{"formula": "orthorhombic Cu2GeSe3", "xc": "r²SCAN+rVV10", "ΔE_f [eV per atom]": -0.28, "measured": "formation enthalpy = -173.9 kJ/mol (298 K, EMF)"}
{"formula": "ordered SrIn0.5Al1.5", "sg": "Cm", "xc": "r²SCAN", "bulk modulus [GPa]": 46}
{"formula": "CaSnO3", "sg": "Pnma", "case": "(001) surface", "xc": "r²SCAN", "γ_surf [J/m²]": 1.39}
{"formula": "Ca3Cd3Ga8(123) surface", "sg": "Immm", "xc": "RPBE", "remark": "relaxed again to a volume 9% larger than its try's", "DFT (RPBE) adsorption energy for H* [eV]": -0.046, "CO adsorption energy (RPBE) [eV]": -0.35, "energy of adsorption of H minus that of CO using the Hammer–Hansen–Nørskov revised PBE (RPBE) functional [eV]": 0.30}